DFT results

According to transition-state theory on rev-vdW-DF2//r2SCAN+rVV10, MoO2Cl2 adsorbed on a full inhibitor layer of (dimethylamino)trimethylsilane (bound by SiMe3(NMe2) → SiC3H9* + C2H6N*; 1.2 per nm²) on (2×1)-O/W(110) with 1/2 ML of O at 3-fold sites (A = 1.70 nm², P = 10 Pa) (remark: not checked against measurements; with estimated vibrations) has a log10 of the equilibrium fractional coverage by the intact molecule, ignoring reactions (400 °C) of -1.8.

According to transition-state theory on optB88-vdW//r2SCAN+rVV10, tricarbonyl(trimethylenemethane)ruthenium adsorbed on a full inhibitor layer of p-toluidine (bound by toluidine → C7H8N* + ½ H2; 4.0 per nm²), less one molecule per cell, on bare (111) face of copper (A = 1.48 nm², P = 10 Pa) (remark: not checked against measurements; with estimated vibrations) has a log10 of the equilibrium fractional coverage by the intact molecule, ignoring reactions (250 °C) of -6.9.

According to transition-state theory on rev-vdW-DF2//r2SCAN+rVV10, the reaction Ru(tmm)(CO)3 → Ru(tmm)(CO)2* + CO* (Ru(tmm)(CO)3 = tricarbonyl(trimethylenemethane)ruthenium) at a full inhibitor layer of benzaldehyde (bound by benzaldehyde → benzaldehyde*; 2.2 per nm²), less one molecule per cell, on bare (100) face of TiN (A = 1.78 nm², P = 10 Pa) (remark: not checked against measurements; a higher saddle may lie on the way; from a constrained structure, not a true saddle; with estimated vibrations) has a Arrhenius activation energy of the reaction from the adsorbed state (250 °C) of 0.84 eV, a log10 of the rate constant of the reaction from the adsorbed state in s⁻¹ (250 °C) of 5.0, a log10 of the reverse rate constant in s⁻¹ (250 °C) of 7.0 and a log10 of the forward rate per site in s⁻¹, ignoring the reverse reaction (250 °C) of -2.9.

At the transition-state theory on r2SCAN+rVV10 level, MoO2Cl2 adsorbed on Co(0001), with a full layer of H in fcc hollows (0.84 nm² cell, gas at 10 Pa) (remark: not checked against measurements; another reaction may be faster) shows a log10 of the equilibrium fractional coverage by the intact molecule, ignoring reactions (250 °C) of -8.6.

According to transition-state theory on HSE06-D3(BJ)//r2SCAN+rVV10, tricarbonyl(trimethylenemethane)ruthenium adsorbed on a full inhibitor layer of phenol (bound by phenol → C6H5O* + H*; 1.7 per nm²), less one molecule per cell, on amorphous Si₃N₄ with surface densities of 4.3 NH₂ and 4.3 NH per nm² (A = 1.16 nm², P = 10 Pa) (remark: not checked against measurements; one patch of a glass that a learned potential made; the slab has a lower form; with estimated vibrations) has a log10 of the equilibrium fractional coverage by the intact molecule, ignoring reactions (250 °C) of -6.4.

At the transition-state theory on r2SCAN+rVV10 level, the reaction [C4H10O3P]* + Ru(tmm)(CO)3 → [C4H10O3P]Ru(tmm)(CO)2* + CO (Ru(tmm)(CO)3 = tricarbonyl(trimethylenemethane)ruthenium) at a full inhibitor layer of butylphosphonic acid (bound by BuPO3H2 → PC4H10O3* + ½ H2; 4.8 per nm²), less one molecule per cell, on bare (111) face of platinum (A = 1.67 nm², P = 10 Pa) (remark: not checked against measurements; from a constrained structure, not a true saddle; the reference layer relaxed to a lower form; with estimated vibrations) shows a log10 of the net rate per site in s⁻¹, ignoring competing reactions (150 °C) of -16.5, a log10 of the net rate per site in s⁻¹, ignoring competing reactions (250 °C) of -13.7 and a log10 of the net rate per site in s⁻¹, ignoring competing reactions (350 °C) of -11.8.

According to HSE06-D3(BJ)//r2SCAN+rVV10, the reaction O-H* + HfCpCl3 → O-Hf(C5H5)Cl2* + HCl (HfCpCl3 = trichloro(cyclopentadienyl)hafnium) at a full inhibitor layer of aniline (bound by aniline + OH* → C6H6N* + H2O; 4.2 per nm²), less one molecule per cell, on amorphous HfO2 with 6.7 OH per nm² (1.19 nm² cell) (remark: not checked against measurements; one patch of a glass that a learned potential made; other bonds change too) has a reaction energy (from the separated reactants to the separated products) of 0.29 eV.

At the transition-state theory on optB88-vdW//r2SCAN+rVV10 level, the reaction [C4H9S]* + AlCl3 → Cl* + [C4H9S]AlCl2* at a full inhibitor layer of butanethiol (bound by BuSH → C4H9S* + ½ H2; 5.9 per nm²), less one molecule per cell, on bare (110) face of molybdenum (A = 1.54 nm², P = 10 Pa) (remark: not checked against measurements; from a constrained structure, not a true saddle; other bonds change too; the rate leaves out the wait in a deeper state, so may be far too fast; the separated products may be too high; the top may be a constrained point on the way into the layer; with estimated vibrations) shows a log10 of the net rate per site in s⁻¹, ignoring competing reactions (150 °C) of 0.0, a log10 of the net rate per site in s⁻¹, ignoring competing reactions (250 °C) of 0.0 and a log10 of the net rate per site in s⁻¹, ignoring competing reactions (350 °C) of 0.0.

According to transition-state theory on HSE06-D3(BJ)//r2SCAN+rVV10, H2 adsorbed on AlN(0001), with NH2 on three in four of the top Al atoms and NH3 on the rest, carrying the product of N-H* + Ru(acac)2(CO)2 → N-Ru(acac)(CO)2* + Hacac (A = 1.00 nm², P = 10 Pa) (remark: not checked against measurements; the polar slab has an unscreened field; the precursor's own reaction is doubtful) has a log10 of the equilibrium fractional coverage by the intact molecule, ignoring reactions (250 °C) of -7.9.

At the r2SCAN+rVV10 level, the reaction O-[C6H11]* + MoCl5 → O-MoCl4* + [C6H11]Cl at a full inhibitor layer of 3-hexyne (bound by hexyne + H* → C6H11*; 2.7 per nm²), less one molecule per cell, on amorphous WO₃ with 4.1 × 10¹⁴ OH/cm² (model of W native oxide) (surface cell area 1.46 nm²) (remark: not checked against measurements; a higher saddle may lie on the way; from a constrained structure, not a true saddle; may be too low, as electrons probably enter the slab's coarsely sampled conduction band; one patch of a glass that a learned potential made) shows a transition-state energy (relative to the separated reactants) of 2.18 eV and an activation barrier (from the adsorbed state) of 3.11 eV.

According to transition-state theory on ωB97M-V//r2SCAN+rVV10, the reaction Co(CO)2* + H2 → CoH(CO)2* + H* (with that H on an atom that held the fragment) on amorphous SiO₂ at 4.1 OH·nm⁻² bearing the O-Co(CO)₂* species left when CoCp(CO)2 reacts with O-H* and gives off C5H6 (A = 1.45 nm², P = 10 Pa) (remark: not checked against measurements; a higher saddle may lie on the way; a lower path may exist; one patch of a glass that a learned potential made; other bonds change too; the precursor's own reaction is doubtful; the product can fall back, so it assumes a further step that takes 1 s; the slab has a lower form; with estimated vibrations) has a log10 of the net rate per site in s⁻¹, ignoring competing reactions (150 °C) of -14.7, a log10 of the net rate per site in s⁻¹, ignoring competing reactions (250 °C) of -13.8, a log10 of the net rate per site in s⁻¹, ignoring competing reactions (350 °C) of -13.3 and a log10 of the net rate per site in s⁻¹, ignoring competing reactions (450 °C) of -12.8.

At the HSE06-D3(BJ)//r2SCAN+rVV10 level, WOCl4 adsorbed on a full inhibitor layer of aniline (bound by aniline + OH* → C6H6N* + H2O; 4.5 per nm²), less one molecule per cell, on a-Al₂O₃ (7.2 OH/nm²) (surface cell area 1.11 nm²) (remark: not checked against measurements; its electronic state is in doubt; one patch of a glass that a learned potential made; the slab has a lower form) shows a molecular adsorption energy (negative if bound) of -0.75 eV.

At the optB88-vdW//r2SCAN+rVV10 level, tricarbonyl(trimethylenemethane)ruthenium adsorbed on a full inhibitor layer of (dimethylamino)trimethylsilane (bound by SiMe3(NMe2) + H* → SiC3H9* + C2H7N; 2.3 per nm²) on rutile SnO₂(110), hydroxylated (terminal OH: 4.7 nm⁻², bridging OH: 4.7 nm⁻²) (surface cell area 1.29 nm²) (remark: not checked against measurements; sensitive to the slab's thickness) shows a molecular adsorption energy (negative if bound) of -0.52 eV.

According to transition-state theory on ωB97M-V//r2SCAN+rVV10, the reaction MoOCl3* + H2 → MoHOCl2* + HCl on hydroxylated monoclinic ZrO2(-111), with 4.5 bridging OH per nm², carrying the product of O-H* + MoOCl4 → O-MoOCl3* + HCl (1.33 nm² cell, gas at 10 Pa) (remark: not checked against measurements) has a log10 of the net rate per site in s⁻¹, ignoring competing reactions (150 °C) of -12.1, a log10 of the net rate per site in s⁻¹, ignoring competing reactions (250 °C) of -9.3, a log10 of the net rate per site in s⁻¹, ignoring competing reactions (350 °C) of -7.4 and a log10 of the net rate per site in s⁻¹, ignoring competing reactions (450 °C) of -6.1.

At the transition-state theory on optB88-vdW//r2SCAN+rVV10 level, the reaction RuO4 → RuO4* (between the inhibitors) at a full inhibitor layer of 1-octanethiol (bound by OctSH → C8H17S* + ½ H2; 5.7 per nm²) on bare (0001) face of ruthenium (A = 1.57 nm², P = 10 Pa) (remark: not checked against measurements; from a constrained structure, not a true saddle; the adsorbed precursor is ionized, so this holds only at about one per cell; the inhibitors move aside, over an unknown barrier; the top may be a constrained point on the way into the layer; with estimated vibrations) shows a log10 of the rate constant of the reaction from the adsorbed state in s⁻¹ (250 °C) of 2.9.

At the transition-state theory on optB88-vdW//r2SCAN+rVV10 level, MoCl5 adsorbed on a full inhibitor layer of butanethiol (bound by BuSH → C4H9S* + H*; 3.6 per nm²) on bare Si-Co-Si-terminated CoSi₂(111) surface (surface cell area 1.10 nm²) (remark: not checked against measurements; each molecule is taken to wait as the bound ion; the adsorbed precursor is ionized, so this holds only at about one per cell; with estimated vibrations) shows a Arrhenius activation energy of molecular desorption (400 °C) of 1.69 eV, a log10 of the rate constant of molecular desorption in s⁻¹ (250 °C) of 0.5, a log10 of the rate constant of molecular desorption in s⁻¹ (400 °C) of 4.2 and a log10 of the rate constant of molecular desorption in s⁻¹ (550 °C) of 6.5.

According to transition-state theory on r2SCAN+rVV10, the reaction MoOCl4 → MoCl4* + O* on H-terminated Si₀.₅Ge₀.₅(100)-(2×1) (one H per dimer atom) (A = 1.22 nm², P = 10 Pa) (remark: this method missed its lab check on sticking probabilities; a higher saddle may lie on the way; one random arrangement of the alloy; other bonds change too; with estimated vibrations) has a log10 of the reverse rate constant in s⁻¹ (250 °C) of -2.5.

According to optB88-vdW//r2SCAN+rVV10, the reaction O-H* + SiMe2(NMe2)2 → O-SiMe2(NMe2)* + HNMe2 (SiMe2(NMe2)2 = bis(dimethylamino)dimethylsilane) on wurtzite CoO(0001) with 5.7 bridging OH per nm² (a model of cobalt's native oxide) (1.40 nm² cell) (remark: r2SCAN+rVV10 missed its lab check on barriers; a lower path may exist; this method nearly closes the oxide's gap) has a transition-state energy (relative to the separated reactants) of -0.17 eV.

According to transition-state theory on optB88-vdW//r2SCAN+rVV10, the reaction N-H* + MoCl5 → N-MoCl4* + HCl on amorphous Si₂N₂O (1.7 NH₂/nm², 3.4 OH/nm², 3.4 NH/nm²) (A = 1.18 nm², P = 10 Pa) (remark: not checked against measurements; its edge-sharing tetrahedra may be unusually reactive; one patch of a glass that a learned potential made; the adsorbed by-product has given its proton to another atom; the slab has a lower form; with estimated vibrations) has a Arrhenius activation energy of desorption of the gaseous product (250 °C) of 0.78 eV and a log10 of the rate constant of desorption of the gaseous product in s⁻¹ (250 °C) of 5.5.